{"compound": "monoclinic Ba₆Pd₂HBr₃", "space_group": "No. 12", "method": "r2SCAN+rVV10", "CIE L*": 53, "a*": 1, "CIE 1976 b* coordinate": 5, "C* (CIELAB color)": 5}
{"compound": "trigonal NbVCSe₂", "space_group": "No. 156", "method": "r2SCAN+rVV10", "elastic constant C11 [GPa]": 256, "elastic constant C12 [GPa]": 52.1, "elastic constant C13 [GPa]": 20.5, "elastic constant C33 [GPa]": 68.1, "elastic constant C44 [GPa]": 19.9, "elastic constant C14 [GPa]": 0.0}